A (110) film of IrCo2Al (about 7 Å thick, with Ag for the outermost Al) was studied in HSE06 (remark: doubtful), where its work function Φ equals 4.61 eV.
Within r2SCAN, the Cd_Ga defect (site 2 of 3) in ordered CuGa0.75Al0.25O2 in P2/m (1 of 6 replaced) is found to have a unit cell dimension a of 5.212 Å, a length of lattice vector b of 2.989 Å, a c-axis length of 11.36 Å, a doped-site bond distance d_avg, averaged over the 6 nearest neighbours of 2.178 Å and a change in cell volume per atom of 3.890 %.
Within r²SCAN+rVV10, the Mo_V defect in VBiMnO5 in P-1 (1 of 4 replaced) is found to have a total spin moment per cell of 1 μB and a largest atomic spin magnetic moment of 4.270 μB.
Bi7ScO4S8 in I4mm was studied in LDA (remark: doubtful: it includes the strain energy of another functional's geometry), where its enthalpy of formation equals -1.10 eV per atom.